DFT results

trigonal MnTiIrO6 (P312, no. 149) by r²SCAN+U → ΔEf -1.94 eV per atom
CuGeC (P-3m1) by r2SCAN → ΔEf 0.35 eV per atom